At the rev-vdW-DF2//r2SCAN+rVV10 level, the reaction Si-H* + Si(OEt)4 → Si-Si(OEt)3* + EtOH (ligand exchange on a hydrogen-ended surface) on Si(100)-(2×1), with one H on each dimer atom (1.18 nm² cell) (remark: not checked against measurements; crowded by its periodic images; the saddle covers only part of the step) shows an activation barrier (from the adsorbed state) of 1.94 eV, a transition-state energy (relative to the separated reactants) of 1.38 eV, a reverse barrier (from the adsorbed products) of 1.11 eV and an overall barrier (largest rise from any state to a later one, desorption included) of 1.94 eV.
At the r2SCAN+rVV10 level, the reaction O-Hf(OEt)3* → O-Hf(OH)(OEt)2* + CH2=CH2 (alkene elimination; following O-H* + Hf(OEt)4 → O-Hf(OEt)3* + EtOH; the grafted Hf is bonded to one O and one OH of the surface) on α-cristobalite SiO₂(101) terminated by 4.9 non-geminal single silanol groups per nm² (surface supercell of 1.63 nm²) (remark: not checked against measurements) shows an activation barrier (from an intermediate) of 2.20 eV and a reverse barrier (from the adsorbed products) of 1.08 eV.